Calculated properties

* Mg3NiIn3Ge2 [P-62m], (10-10) surface, 18.8 Å film: r²SCAN+rVV10 density of states within about 0.2 eV of the Fermi level 0.279 states/eV per atom
* GaInN6Sc4 [No. 25], neutral Sc vacancy (V_Sc) (site 4 of 4), 24-atom supercell: r2SCAN mean outward shift of the defect site's first shell of neighbours 0.116 Å, largest shift of a host atom 0.153 Å